Simulation summary

Q: What does DD-PBE0 on HSE06 geometries give for a Li substitutional on Zn (Li<sub>Zn</sub>) in Ga1 In1 O4 Zn1 (space group P2/m) (Ga/Zn row ordering, 0 charge state, spin-1/2, near-C1 symmetry)?
A: The total spin-up minus spin-down population of the Ga atoms is -0.01 electrons, the total spin-up minus spin-down population of the In atoms is 0.00 electrons, the total spin-up minus spin-down population of the Li atoms is -0.01 electrons, the total spin-up minus spin-down population of the O atoms is 1.02 electrons and the total spin-up minus spin-down population of the Zn atoms is 0.00 electrons.

Task: estimate the DD-PBE0 on HSE06 geometries result for a Na substitutional on Ga (Na<sub>Ga</sub>) in wurtzite GaN (space group P6<sub>3</sub>mc) (0 charge state, spin-1, near-Cs symmetry).
Answer: total spin-up minus spin-down population of the Ga atoms -0.04 electrons, total spin-up minus spin-down population of the N atoms 1.99 electrons and total spin-up minus spin-down population of the Na atoms 0.05 electrons